DFT results

a free-standing HfO2 slab (parent phase: tetragonal P42/nmc, orientation: (001), cation layers: 6) (indexed on a 3.6 × 3.6 × 5.2 Å cell, with 2 H2O taken up on each face per 25 Å² cell) was studied in LDA on r²SCAN+rVV10 geometries (remark: not checked against measurements; the film left that phase as it relaxed, and what it became depends on the search), where its excess energy per surface area (mean of both faces, relative to the crystal and free H2O at 0 K) equals -0.786 J/m² and its energy relative to the bulk monoclinic (P21/c) phase and free H2O at 0 K equals -93.2 meV per cation.

Within PBE0-D3(BJ)//ωB97X-D3(BJ), e + CuCl → Cu+ + Cl- + e (ion-pair production, gas phase) (remark: not checked against measurements) is found to have a thermochemical threshold energy at 0 K of 8.09 eV.

Within r²SCAN+rVV10, Ga/F co-substituted polar orthorhombic ZrO2, Ga at 6.25% of the cation sublattice and F at 3.12% of the anion sublattice (stress-free, one quasi-random Zr30Ga2O62F2 cell) is found to have an effective coordination number of Ga of 4.6, a mean bond length of Ga of 1.957 Å, an effective coordination number of Zr of 6.6, a mean bond length of Zr of 2.140 Å, an effective coordination number of O of 3.3 and a mean bond length of O of 2.128 Å.

Within PBE0-D3(BJ)/SMD//B3LYP-D4, the aqueous cleavage of the Si-C bond of Si(OSiH3)3-CH3 (a cluster model of a low-k organosilicate) by OH⁻ with N(CH3)4⁺ (3 further explicit waters, etchant at 1 mol/L, its parts already together, associative path) (remark: this method missed its lab check; the change with temperature is unreliable) is found to have a log10 of the Eyring rate per bond in s⁻¹ (80 °C, 1 mol/L of preassociated etchant) of -8.5.